First-principles data

We ran r²SCAN on the C-P pair (C(Si)–P(Si)) in 4H-SiC (4H, q = +1, Si site (4 × C at 1.88–1.89 Å)) (remark: such values missed their lab check) and found that its initial-state C 1s BE shift vs. pristine bulk (one atom, 1.0 Å from defect center) is 2.01 eV, its initial-state C 1s BE shift vs. pristine bulk (one atom, 1.5 Å from defect center) is 4.11 eV, its initial-state C 1s core-level binding-energy shift relative to the perfect crystal, averaged over 2 atoms 2.3 Å from the defect center is 1.16 eV, its initial-state C 1s core-level binding-energy shift relative to the perfect crystal, averaged over 2 atoms 2.4 Å from the defect center is 1.15 eV, its initial-state C 1s BE shift vs. pristine bulk (one atom, 3.0 Å from defect center) is 1.18 eV and its initial-state C 1s BE shift vs. pristine bulk (one atom, 3.2 Å from defect center) is 1.32 eV.